Task: estimate the ωB97X-D3(BJ) result for the homogeneous gas reaction in which RhCl(CO) oxidatively adds SiH4 to afford RhH(SiH3)Cl(CO).
Answer: S(products) − S(reactants) at 298 K and 1 bar -130.8 J/(mol K) and zero-point vibrational energy contribution to the heat of reaction 8.9 kJ mol⁻¹

Task: estimate the ωB97X-D3(BJ) result for gaseous BCl3(NH3)⁺ (doublet, cation of: amminetrichloroboron).
Answer: highest chlorine atomic spin population (Hirshfeld) 0.49 and Hirshfeld spin population on the NH3 ligand 0.00